Computed values

Crystal, Symmetry, System, Theory, Remark, Result
FInSe, C2/m, -, DFT (LDA), -, m_e* 0.20 m_0
(11-20) epsilon′-FeH surface, -, 6.5 Å thick, DFT (r2SCAN), -, surface formation energy 1.66 J m⁻²
VOBr2, Immm, "sheet, 2 layers", DFT (LDA), -, net spin moment 0.25 μ_B/atom
Ca2Cl5Rb, Immm, -, DFT (r2SCAN), doubtful, harmonic average of the effective mass of holes over crystal directions 2.515 m_0